First-principles data

Ti2Re intermetallic (space group P-3m1) by OFR2 -> N(E) within ~0.2 eV of EF 0.968 states/eV per atom, average band velocity magnitude at EF 2.995 10⁵ m/s
AuBa2IO2 (space group R-3m) by HSE06 -> calculated band gap Eg 3.41 eV
Ti5Nb intermetallic (space group P-62m) by PET-OMAD-S (machine-learned potential) (remark: without LO-TO splitting) -> highest phonon wavenumber at q = 0 (without LO–TO splitting) 280 cm⁻¹
SrTaP2O8 (space group C2/m), -2% biaxial strain in the (001) plane by HSE06 -> calculated band gap Eg 0.00 eV
RuAlCl6 (space group R-3m) by rVV10 (remark: not the ground state) -> highest spin moment of any atom 0.741 Bohr magnetons
As2MgO6 (space group C2/m) by HSE06 -> formation enthalpy -1.50 eV per atom
antifluorite lithia, under uniaxial strain of +1.6% in the [110] direction by PET-OMAD-S (machine-learned potential) -> E_strained − E_unstrained 0.912 meV per atom, uniaxial normal stress (compression negative) 2.276 GPa
SrCaMgS3 (strontium calcium magnesium sulfide) (space group C2/c), in the SrCaMgSe3 lattice by PBEsol -> calculated band gap Eg 2.49 eV
SrCaTi2N4 (strontium calcium titanium nitride) (space group P4mm) by LDA -> calculated band gap Eg 0.72 eV
MgLu3O (magnesium lutetium oxide) (space group Pm-3m) by r²SCAN -> average volume per atom 20.7 Å^3/atom
zinc-blende indium(III) phosphide, (110) in-plane biaxial strain of +2% by Vashishta (force field) -> E_strained − E_unstrained 7.725 meV per atom, ⟨σ∥⟩ (tension positive) 2.411 GPa
Lu2YAlO6 (space group R-3) by PBEsol -> bulk elastic modulus 144 GPa